Calculated properties

Task: estimate the PBE+D3(BJ) result for Sb substituting for Nb (site 1 of 2) in Nb2WMoS8 (Pmm2) (1 in 8).
Answer: density of states within about 0.4 eV of the Fermi level 0.380 states/eV per atom

Task: estimate the DFT (PBEsol) result for ZrHfCN (R3m, rhombohedral).
Answer: density of states within about 0.4 eV of the Fermi level 0.236 states/eV per atom

Task: estimate the DFT (PBE) result for a neutral Hf vacancy (site 1 of 2) in Hf3ZrC4 (Pmmm) (32-atom cell).
Answer: density of states within about 0.4 eV of the Fermi level 0.259 states/eV per atom

Task: estimate the DFT (PBEsol) result for Ga substituting for Al in In2AlP3 (P-3m1) (1 in 4).
Answer: density of states within about 0.4 eV of the Fermi level 0.416 states/eV per atom

Task: estimate the revPBE result for Li_Zn in Na2Zn2AsSb (P4mm, tetragonal) (25% Li).
Answer: density of states within about 0.4 eV of the Fermi level 0.154 states/eV per atom

Task: estimate the r2SCAN+SOC result for Cd_Sn in Ni4AuCuSn2 (R-3m, rhombohedral) (1 in 8).
Answer: density of states within about 0.4 eV of the Fermi level 0.549 states/eV per atom

Task: estimate the DFT (PBE) result for Y2AlSi2 (C2/m, monoclinic) (under +1.5% of biaxial strain in the (001) plane).
Answer: density of states within about 0.4 eV of the Fermi level 0.432 states/eV per atom

Task: estimate the GFN1-xTB (tight binding) result for neutral Va_S (next to 3 W) in NbWS2Se2 (P3m1, trigonal) (24-atom cell).
Answer: density of states within about 0.4 eV of the Fermi level 0.553 states/eV per atom

Task: estimate the DFT (PBEsol) result for Bi_Si in fluorite-type nickel disilicide (25% Bi).
Answer: density of states within about 0.4 eV of the Fermi level 0.434 states/eV per atom

Task: estimate the r2SCAN meta-GGA result for neutral W_Ti in TiTaWN3 (P3m1, trigonal) (24-atom cell).
Answer: density of states within about 0.4 eV of the Fermi level 0.195 states/eV per atom

Q: What does DFT (PBE) give for Cl substituting for C (next to 3 Nb and 2 Ta) in TaNbC2 (P-6m2) (1 in 16)?
A: The density of states within about 0.4 eV of the Fermi level is 0.371 states/eV per atom.

Q: What does LAK give for LiFe6Si4 (R-3m, rhombohedral)?
A: The density of states within about 0.4 eV of the Fermi level is 0.392 states/eV per atom, the spin polarisation near the Fermi level is -18.42 % and the largest spin moment on one atom is 2.424 μB.

Task: estimate the r2SCAN meta-GGA result for AgPtCu (P3m1, trigonal).
Answer: density of states within about 0.4 eV of the Fermi level 0.345 states/eV per atom

Task: estimate the AM05 result for neutral Va_Ti (site 2 of 2) in ZrTi3Si8 (Amm2, orthorhombic) (36-atom cell).
Answer: density of states within about 0.4 eV of the Fermi level 0.273 states/eV per atom

Task: estimate the r2SCAN meta-GGA result for Ga substituting for Si in NaAlSi (P4/nmm) (1 in 8).
Answer: density of states within about 0.4 eV of the Fermi level 0.153 states/eV per atom

Task: estimate the DFT (PBE) result for Au4In7Sn (P-43m, cubic).
Answer: density of states within about 0.4 eV of the Fermi level 0.361 states/eV per atom

Q: What does r2SCAN+SOC give for WPt2 (Immm, orthorhombic)?
A: The density of states within about 0.4 eV of the Fermi level is 0.495 states/eV per atom.

Q: What does rev-vdW-DF2 give for TiNbS4 (P-1)?
A: The density of states within about 0.4 eV of the Fermi level is 0.439 states/eV per atom.

Task: estimate the r2SCAN+SOC result for ThIrGa (P31m, trigonal).
Answer: density of states within about 0.4 eV of the Fermi level 0.584 states/eV per atom

Task: estimate the DFT (PBEsol) result for ThCr2Si2-type ScCo2Si2.
Answer: density of states within about 0.4 eV of the Fermi level 0.548 states/eV per atom

Task: estimate the DFT (PBEsol) result for Pb substituting for Ge (next to 4 Pd and 5 Pt) in PdPtGe (Cm) (1 in 9).
Answer: density of states within about 0.4 eV of the Fermi level 0.222 states/eV per atom

Q: What does GFN1-xTB (tight binding) give for a neutral Ti vacancy in TiS2 (P-3m1) (27-atom cell) (remark: doubtful: it relaxed to a cell whose proportions differ from the given one's by over 8%)?
A: The density of states within about 0.4 eV of the Fermi level is 0.633 states/eV per atom.

Q: What does DFT-LDA give for a neutral Te vacancy in PtSeTe (P3m1) (27-atom cell) (remark: doubtful)?
A: The density of states within about 0.4 eV of the Fermi level is 0.415 states/eV per atom.

Task: estimate the r2SCAN meta-GGA result for Bi_Sn (site 1 of 2) in PdAuSn8 (C2, monoclinic) (1 in 24).
Answer: density of states within about 0.4 eV of the Fermi level 0.371 states/eV per atom